According to AM05, Li8Hg (I4/mmm) (remark: doubtful: the k-mesh, or the interpolation on it, may be too coarse) has a density of states within about 0.2 eV of the Fermi level of 0.402 states/eV per atom.
According to DFT-PBEsol, Ga2In2YP5 (Immm, No. 71) has a volume of 19 Å³/atom.
At the DFT (r2SCAN) level, Ge3SnC4 (Pm, No. 6) shows a density of states within about 0.2 eV of the Fermi level of 0.234 states/eV per atom.
At the DFT (r2SCAN) level, In3Au3Ni4 (P2/m, No. 10) shows a density of states within about 0.2 eV of the Fermi level of 0.526 states/eV per atom, a shear modulus (Hill average) of 37.07 GPa, a Young's modulus (Hill average) of 101.5 GPa, a Poisson's ratio (Hill average) of 0.369, a longitudinal speed of sound in a polycrystal of 3.906 km/s and a transverse speed of sound in a polycrystal of 1.782 km/s.
According to DFT (r2SCAN), Pb2SrBa3O8 (Amm2, No. 38) (at the lattice parameters of Ba3SrSn2O8) (remark: doubtful) has a hole mass (harmonic mean over directions) of 0.572 m_e.
According to hybrid DFT (HSE06), SnZnNa2Se4 (I-42m, No. 121) has a calculated band gap of 2.4 eV.
At the PET-MAD-S 1.6 (machine-learned potential) level, AuLiRb2H6 (I4/mmm, No. 139) shows a lowest optical phonon at the zone centre (negative if imaginary) of 73.23 cm⁻¹.
According to DFT (r2SCAN), Bi3NiCo2La9 (P-3m1, No. 164) (ε = +2.4% along [1-100], all other strain components zero) (remark: doubtful: the cells may differ in a second way, such as a distortion that only some of them made, so their differences needn't come from the stated change) has a density of states within about 0.4 eV of the Fermi level of 0.892 states/eV per atom.
According to DFT (r2SCAN), BaRhO3 (barium rhodate) (P6_3/mmc, No. 194) has a calculated band gap of 0.0 eV.
At the PET-OMAD-S+D3(BJ) (machine-learned potential) level, PbSnBeMgP4 (Aem2, No. 39) shows a transverse speed of sound in a polycrystal of 2.453 km/s and an elastic Debye temperature of 292.3 K.
According to DFT-PBEsol, ZrPtAu7 (Imm2) has a volume of 17 Å³/atom.
At the DFT-PBEsol level, AlY3O6 (R3, No. 146) (at a pressure of 12 GPa) shows a lattice constant a of 5.452 Å, a lattice constant c of 13.48 Å, a density of 5.593 g/cm³, a mean distance to the nearest neighbour of 1.979 Å, a shortest distance from Al to its first shell of neighbours of 1.886 Å and a longest distance from Al to its first shell of neighbours of 1.919 Å.
At the DFT-PBEsol level, InKSe2 (I-42d, No. 122) shows an electron effective mass of 0.24 m_e.
According to r2SCAN-L, Mg2AgF5 (Cmcm) (-1% biaxial strain in the (001) plane) has a calculated smallest direct gap of 2.547 eV.
According to hybrid DFT (HSE06), CdPb5Se3Te3 (P3m1, No. 156) (biaxial ε∥ = -4.5%, (11-20) plane) has a lattice constant a of 4.341 Å, a lattice constant c of 20.69 Å, a density of 8.323 g/cm³, a mean distance to the nearest neighbour of 2.918 Å, a shortest distance from Pb to its first shell of neighbours of 2.881 Å and a longest distance from Pb to its first shell of neighbours of 3.266 Å.
At the DD-RSH-CAM level, MgSrBaS2I2 (Cmmm, No. 65) shows a calculated band gap of 3.8 eV.